Computed values

crystal & space group & system & functional & remark & isotropic hf interaction constant a of ⁶⁹Ga [MHz] & Ga-69 dipolar hyperfine constant A_dip (A∥ = A_iso + 2A_dip) [MHz] \\
\hline
InGaZnO4 & P2/m & complex formed by Li incorporated on the Zn sublattice and N incorporated on the O sublattice, Ga and Zn ordered in rows, charge +3, spin 1/2, on the O site with 2 Ga and 2 Zn at a mean 1.99 Å, about C1 symmetry, nucleus: Ga with 5 O at 1.84 to 2.11 Å, 2.67 Å from the atom with the most spin & r²SCAN on HSE06 geometries & the isotropic part lacks core polarization; in a test radical the isotropic part was over 25% off the all-electron value & 64.3 & 3.94 \\